1. trigonal BaMgSbH in P3m1, No. 156: r²SCAN+rVV10 pressure coefficient of the band gap dE_g/dP -1.5 meV/GPa, computed derivative of the band gap with respect to ln V 0.05 eV, bulk modulus (K) 34.2 GPa
2. orthorhombic Ca2PdF6 in Cmce, No. 64: r2SCAN pressure coefficient of the band gap dE_g/dP 6.1 meV/GPa, computed derivative of the band gap with respect to ln V -0.51 eV, computed direct band gap deformation potential ∂E_g,dir/∂ln V -0.63 eV, bulk modulus (K) 84.6 GPa